First-principles data

According to r²SCAN, crystalline GaAlAs2 (P-4m2) with 6.8×10²⁰ cm⁻³ of C impurities at 3.12% As-site occupancy (ordered alloy, periodic array of neutral dopants, at the undoped r2SCAN lattice, no spin-orbit coupling) (remark: not checked against measurements) has an energy of the zone-centre electron valley measured from the conduction-band edge, without doping of 0.074 eV, a doping-induced shift of the Γ valley relative to the conduction band edge of -0.078 eV, a conduction valley energy at k = 0.94·M (from Γ) relative to the CBM in the undoped host of 0.304 eV and a variation with doping of Ec − E_CBM for the valley at 0.94 of the way from Γ to M of 0.029 eV.

According to TASK on r²SCAN geometries, Ge (Fd-3m) with Zn on 1.56% of the Ge sites (6.8×10²⁰ cm⁻³) (periodic array of neutral dopants, at the undoped r2SCAN lattice, no spin-orbit coupling, conduction band edge taken at L) (remark: not checked against measurements) has an energy of the zone-centre electron valley measured from the conduction-band edge, without doping of -0.077 eV, a doping-induced shift of the Γ valley relative to the conduction band edge of 0.033 eV, an energy of the conduction-band valley 0.81 of the way from the zone centre to X in the undoped crystal, measured from the conduction-band edge of 0.439 eV and an energy shift upon doping of the conduction valley at 0.81 of the Γ–X distance, measured from the band edge of -0.019 eV.

At the LAK on r²SCAN geometries level, Ge:Ti (Fd-3m, [Ti] = 6.8×10²⁰ cm⁻³, 1.56% of Ge sites) (periodic array of neutral dopants, at the undoped r2SCAN lattice, no spin-orbit coupling, conduction band edge taken at L) (remark: not checked against measurements) shows an energy of the zone-centre electron valley measured from the conduction-band edge, without doping of 0.032 eV, a doping-induced shift of the Γ valley relative to the conduction band edge of -0.001 eV, an energy of the conduction-band valley 0.81 of the way from the zone centre to X in the undoped crystal, measured from the conduction-band edge of 0.301 eV and an energy shift upon doping of the conduction valley at 0.81 of the Γ–X distance, measured from the band edge of 0.170 eV.